{"compound": "RbSbS3", "space_group": "P21", "method": "r²SCAN's harmonic phonons, and in part a learned potential's expansion of a structure that it relaxed and DFT didn't", "zero-point shift of the gap, with r2SCAN's phonons [meV]": -145, "shift of the gap at 300 K from the static crystal's, with r2SCAN's phonons [meV]": -334, "change of the gap with temperature near 300 K, with r2SCAN's phonons [meV/K]": -0.861}